Q: What does the study of a defect (r2SCAN+rVV10, against HSE06's band edges, with one trapped carrier's self-interaction removed) give for the point defect As(Se) in CdZn2Se3 in Cc, No. 9?
A: The defect's formation energy in mid-gap, under the growth that favours it is 0.65 eV and the defect's formation energy in mid-gap on its cheapest site, under the growth that favours it is 0.65 eV.

Task: estimate the r2SCAN+rVV10 result for BaCuSb2 in P4/nmm, No. 129.
Answer: calculated band gap 0.00 eV

Task: estimate the HSE result for In3SbO7 in Cmcm, No. 63.
Answer: magnetic moment 0.00 μB per atom

Task: estimate the r²SCAN result for Ag5Au2Al in Pbam.
Answer: calculated band gap 0.00 eV